| Formula | Case | Functional | Remark | Reaction energy of filling the O vacancy (negative if favourable) (from ½Cl2, charge 0 when empty and +1 when filled, Fermi level at the conduction band minimum) [eV] | Reaction energy of filling the O vacancy (negative if favourable) (from ½Cl2, charge +2 when empty and +1 when filled, Fermi level at the conduction band minimum) [eV] |
|---|---|---|---|---|---|
| single Cl-for-O substitution in amorphous-phase InGaZnO4 | average over sites | HSE | a learned potential made the glass; not checked against measurements | -1.71 | -1.81 |